When Mg3Cd2ZnSe6 (space group P3m1) is calculated with r²SCAN+D3(BJ)-ATM, the formation energy is -1.10 eV per atom.
When ZnCu4S4Te (space group I-4) is calculated with HSE, the theoretical band gap is 0.00 eV.
When LiNa₂Se₃ (space group Cm) is calculated with r²SCAN, the static ε_r is 9.7.
When FSeY (space group C2/m) is calculated with GGA-PBEsol, the static ε_r is 16.6.
When Li2TeIBr5 (space group Cm) (-2% uniaxial strain along [100]) is calculated with HSE06+D3, the unit cell dimension a is 6.749 Å, the b-axis length is 11.89 Å, the unit-cell parameter c is 6.646 Å, the mass per unit volume is 4.164 g/cm³, the average distance from each atom to its closest neighbor is 2.677 Å and the min. I–1NN distance is 2.834 Å.
We ran r²SCAN+rVV10 on Al₂Ti₅ (space group C2/m) (at 6 GPa) and found that its D(E) averaged from about 0.2 eV below to about 0.2 eV above E_F is 0.905 states/eV per atom.
We ran r²SCAN on In₂S₂Se (space group Immm) (on the lattice of Sc2S2Se) (remark: without LO-TO splitting) and found that its top zone-centre optical mode is 382 cm⁻¹.
We ran GGA-PBEsol on TaCo2Al (space group Fm-3m) (-2.25% uniaxial strain along [110]) and found that its volume is 12.6 A^3/atom.